Simulation summary

A surface Zn atom (bonded to 3 O; 1.3 Å below the adsorbate-free surface's top heavy atom) beside reacted AlEt3 (split into C4H10Al (on O) and C2H5 (on Zn)) on hydroxylated wurtzite ZnO(0001) (5.6 bridging OH/nm²) (coverage 0.92 per nm²) was studied in HSE06 ΔSCF on r2SCAN+rVV10 geometries (remark: its lab check passed, but had no case like this; the slab has an unscreened polarization field; the slab's own field lowers the top's lines by roughly 0.2 eV against the substrate's; its calibration, in a metal, may not carry over; other products may be lower), where its E_B(Zn 2p3/2) (adsorbate-free surface E_vac = 0, calibrated to one experimental line) equals 1024.55 eV.